Computed values

orthorhombic (Pca2_1) Hf0.5Zr0.5O2(001) ferroelectric capacitor with W(110) electrodes at zero bias, 8 cation planes thick, ordered alloy, bcc W strained to fit the film, abrupt single-domain model, polarization counted from cubic fluorite, with La in place of all the outermost cations and 1/2 O removed for each outermost cation at its top interface, polarized away from the top interface, planes counted from the interface that the polarization points away from | r²SCAN+rVV10 (remark: not checked against measurements) | mean cation Bader charge in cation plane 1: 1.99 e | mean cation Bader charge in cation plane 2: 2.65 e | mean cation Bader charge in cation plane 3: 2.67 e | mean cation Bader charge in cation plane 4: 2.67 e | mean cation Bader charge in cation plane 5: 2.67 e | mean cation Bader charge in cation plane 6: 2.67 e
Ta on W's site beside an adatom of H in free-standing monolayer 2H-WS2 | r²SCAN+rVV10 (remark: the same atoms are lower as another defect; not checked against measurements) | binding energy (positive if they attract) (between neutral defects): 1.57 eV